Calculated properties

Q: What does r2SCAN+rVV10 give for a surface Si atom (bonded to 4 Ni and Si, and to C of the adsorbate; 0.1 Å above the adsorbate-free surface's top heavy atom) beside intact adsorbed hexafluoroacetylacetone (enol) on pristine NiSi(010) in the Pnma setting with b as the smallest lattice parameter (coverage 0.89 per nm²) (remark: the thin slab distorts; the surface is metastable, as it has a lower form)?
A: The minimum bond distance r_min(Si–Ni) is 2.32 angstrom, the longest Si-Ni bond distance is 2.49 angstrom, the d(Si–Si) is 2.45 angstrom and the distance from surface Si to the bonded C atom of the adsorbate is 2.08 angstrom.